When GaBNAs (P-6m2, No. 187) ((0001) in-plane biaxial strain of +0.5%) is calculated with r²SCAN+D3(BJ), the lattice strain Δd/d<sub>0</sub> of the (0001) planes is -0.014 %.

We ran r²SCAN on zircon-type ScVO<sub>4</sub> and found that its lowest ω<sub>opt</sub>(Γ) (< 0 if imaginary) is 104.1 cm^-1, its mean phonon thermal conductivity κ<sub>ph</sub> at a temperature of 300 K is 4.120 W/(m·K), its in-plane (⊥ c) lattice thermal conductivity at room temperature is 4.236 W/(m·K), its phonon thermal conductivity along the c-axis at room temperature is 3.888 W/(m·K) and its isotopically pure lattice thermal conductivity κ<sub>pure</sub> at room temperature, averaged over x, y and z is 4.123 W/(m·K).

When ZnInAlSe4 (I-4) is calculated with GGA-PBEsol, the Debye temperature Θ<sub>D</sub> from the average sound velocity is 234.5 K.

When HfTa<sub>3</sub>Rh<sub>4</sub> (Cm, No. 8) ((001)-plane biaxial strain: +1.6%, cell clamped out of plane) is calculated with GGA-PBEsol, the calculated VBM–CBM gap is 0.00 eV.

When Mg<sub>2</sub>IrAl<sub>3</sub> (R-3m, No. 166) is calculated with LAK, the density of states within about 0.2 eV of the Fermi energy is 0.316 states/eV per atom.

When As2SSe2 (R-3m) (-2.25% biaxial strain in the (0001) plane) is calculated with HSE06+D3(BJ), the calculated VBM–CBM gap is 0.92 eV. In the lab, unstrained As2SSe2 (amorphous) shows an optical gap of 1.94 eV.

We ran LDA on RuNiAl<sub>2</sub> (Fm-3m, No. 225) and found that its density of states within about 0.2 eV of the Fermi energy is 0.391 states/eV per atom and its Fermi-surface average of v<sub>F</sub> is 4.630 10⁵ m/s.

When Au<sub>2</sub>SbTe (P-6m2, No. 187) is calculated with MACE-MPA-0 (machine-learned potential), the ΔH<sub>f</sub> is -0.03 eV atom⁻¹.

When KAuH2 (Immm) is calculated with r²SCAN, the ΔH<sub>f</sub> is -0.13 eV atom⁻¹.

When ordered Ga<sub>0.8</sub>Al<sub>0.2</sub>P<sub>0.2</sub>As<sub>0.8</sub> (R3m, No. 160) is calculated with GGA-PBEsol, the directionally averaged hole effective mass (harmonic mean) is 0.128 m_0, the G<sub>VRH</sub> is 44.00 GPa, the Young's modulus (Voigt–Reuss–Hill average) is 109.8 GPa, the elastic stiffness constant C<sub>11</sub> is 139.0 GPa and the elastic stiffness constant C<sub>12</sub> is 43.47 GPa.

We ran HSE on Zn4HgSTe4 (R3m) and found that its density is 5.886 g/cm^3, its mean NN distance is 2.591 Å, its lattice constant a is 4.308 Å, its unit cell dimension c is 52.90 Å and its average nearest-neighbor distance at the 4-coordinate Zn site is 2.613 Å.

When BaO (P63mc) is calculated with r²SCAN, the ΔH<sub>f</sub> is -2.66 eV atom⁻¹. Experimentally, BaO (Fm-3m) has a formation enthalpy of -548 kJ/mol (298.15 K).

We ran rVV10 on Zr2Sn3S4Se6 (P3m1) and found that its bulk modulus is 36 GPa.

When Ga<sub>2</sub>B<sub>2</sub>N<sub>3</sub>As (Cm, No. 8) is calculated with TPSS (remark: doubtful: the gap is so narrow that the bands may be crossed or inverted), the calculated direct band gap is 0.053 eV.

When Li2LaAlO4 (I-42m) (+2.4% biaxial strain in the (110) plane) is calculated with LDA, the E<sub>strain</sub> is 6.645 meV atom⁻¹ and the mean in-plane stress (negative in compression) is 4.097 GPa.

When SrMgAu<sub>2</sub>Ga<sub>2</sub> (P-3m1, No. 164) is calculated with optB88-vdW, the volume per atom is 21.7 Å³ per atom.

We ran LDA on CdTi2Mo (P4/mmm) and found that its density of states within about 0.2 eV of the Fermi energy is 0.892 states/eV per atom and its Fermi-surface average of v<sub>F</sub> is 3.170 10⁵ m/s.

When BaCu<sub>3</sub>O<sub>4</sub> (Cmmm, No. 65) ((010) in-plane biaxial strain of +3%) is calculated with BEEF-vdW, the density of states within about 0.2 eV of the Fermi energy is 0.281 states/eV per atom, the spin polarisation near the Fermi level is 7.01 %, the maximum site-projected spin moment is 0.325 μB, the E<sub>strain</sub> is 11.32 meV atom⁻¹ and the mean in-plane stress (negative in compression) is 3.884 GPa.

When ZrWV2 (Fm-3m) is calculated with GGA-PBEsol, the electron-phonon resistivity at 300 K is 32.7 μΩ·cm.

We ran r²SCAN on ordered MnAl<sub>0.75</sub>Ga<sub>0.25</sub>Ge (I4mm, No. 107) and found that its volume per atom is 14.9 Å³ per atom.

When rocksalt ScN is calculated with LDA, the density of states within about 0.2 eV of the Fermi energy is 0.035 states/eV per atom.

We ran GGA-PBEsol on Ga<sub>4</sub>NAs<sub>3</sub> (Pmm2, No. 25) (remark: without LO-TO splitting) and found that its maximum zone-center phonon frequency (no LO-TO splitting) is 533 cm^-1.

When MgAl<sub>2</sub>B<sub>6</sub> (P6/mmm, No. 191) is calculated with HSE, the bulk modulus is 190 GPa.

When ordered Cd<sub>0.5</sub>Zn<sub>0.5</sub>S<sub>0.5</sub>Se<sub>0.5</sub> (P3m1, No. 156) ((0001) in-plane biaxial strain of -2.4%) is calculated with HSE, the lowest ω<sub>opt</sub>(Γ) (< 0 if imaginary) is 26.50 cm^-1.